Formula  System  Functional  Ir-C distance in the transition state (breaking bond) [Å]  Magnitude of the transition state's imaginary frequency (rigid slab) [cm-1]  Net Bader charge on the adsorbate in the transition state [e]  Zero-point correction to the forward barrier [eV]
reaction Ir(hfac)(CO)2* → Ir(hfac)(CO)* + CO* on Ir(111) precovered with 4.3 C2H5 per nm²  1.61 nm² cell, hfac: hexafluoroacetylacetonate  rev-vdW-DF2  2.86  112  -0.58  -0.02